Computed values

compound	symmetry	functional	result
tetragonal ScMg₅	P4/mmm	r2SCAN	nearest neighbours (Mg–Mg) 3.09 Å; nearest neighbours (Sc–Mg) 3.16 Å
monoclinic SrGa₂P₂	P2₁/c	r2SCAN	nearest neighbours (Ga–P) 2.40 Å; nearest neighbours (Sr–P) 3.06 Å
orthorhombic Pd₂MnSi	Cmcm	r2SCAN	nearest neighbours (Pd–Si) 2.43 Å; nearest neighbours (Mn–Si) 2.75 Å
triclinic CsLuP₂S₆	P1̄	r2SCAN+rVV10	nearest neighbours (P–S) 2.02 Å; nearest neighbours (Lu–S) 2.63 Å; nearest neighbours (Cs–S) 3.47 Å